YIr4B4 (P42/n); r2SCAN meta-GGA; colour CIELAB (L*) 75; colour CIELAB (a*) -1; colour CIELAB (b*) 3; colour CIELAB (C*) 3
CuAg2Al6 (Immm); r2SCAN meta-GGA; colour CIELAB (L*) 71; colour CIELAB (a*) -1; colour CIELAB (b*) -23; colour CIELAB (C*) 23
Hf2NiRu (P4/mmm); r2SCAN meta-GGA; colour CIELAB (L*) 74; colour CIELAB (a*) -1; colour CIELAB (b*) 4; colour CIELAB (C*) 4
RuRh2Pd (R-3m); r2SCAN meta-GGA; colour CIELAB (L*) 91; colour CIELAB (a*) 0.00; colour CIELAB (b*) 3; colour CIELAB (C*) 3
Ba2AgSn7 (P-4m2); r2SCAN meta-GGA; colour CIELAB (L*) 82; colour CIELAB (a*) 1; colour CIELAB (b*) 1; colour CIELAB (C*) 2
LaRu2SiC (Cmcm); r2SCAN meta-GGA; colour CIELAB (L*) 75; colour CIELAB (a*) 3; colour CIELAB (b*) 0.00; colour CIELAB (C*) 3
LaMnCuGe2 (I-4m2); r2SCAN meta-GGA; colour CIELAB (L*) 75; colour CIELAB (a*) 0.00; colour CIELAB (b*) 0.00; colour CIELAB (C*) 1
Sc5SnSe4 (I4/m); r2SCAN meta-GGA; colour CIELAB (L*) 68; colour CIELAB (a*) -3; colour CIELAB (b*) 2; colour CIELAB (C*) 3
FeB2 (P63/mmc); r2SCAN meta-GGA; colour CIELAB (L*) 75; colour CIELAB (a*) -1; colour CIELAB (b*) -1; colour CIELAB (C*) 2
Li3Ba2MgBi4 (P-4m2); r²SCAN+rVV10; colour CIELAB (L*) 64; colour CIELAB (a*) -4; colour CIELAB (b*) -10; colour CIELAB (C*) 11
Ti8Sb (I4/mmm); r2SCAN meta-GGA; colour CIELAB (L*) 76; colour CIELAB (a*) 5; colour CIELAB (b*) 0.00; colour CIELAB (C*) 5
Fe6CN (R-3); r2SCAN meta-GGA; colour CIELAB (L*) 79; colour CIELAB (a*) 1; colour CIELAB (b*) 3; colour CIELAB (C*) 3
TaW (P21/m); r2SCAN meta-GGA; colour CIELAB (L*) 79; colour CIELAB (a*) 1; colour CIELAB (b*) 3; colour CIELAB (C*) 3
beta-Sb2Te3 (C2/m); r²SCAN+rVV10; colour CIELAB (L*) 92; colour CIELAB (a*) 0.00; colour CIELAB (b*) -2; colour CIELAB (C*) 2
La2Ag2Sn (P4/mbm); r2SCAN meta-GGA; colour CIELAB (L*) 77; colour CIELAB (a*) 1; colour CIELAB (b*) 3; colour CIELAB (C*) 3
ScFe3Ge2 (P63/mmc); r2SCAN meta-GGA; colour CIELAB (L*) 79; colour CIELAB (a*) 0.00; colour CIELAB (b*) 10; colour CIELAB (C*) 10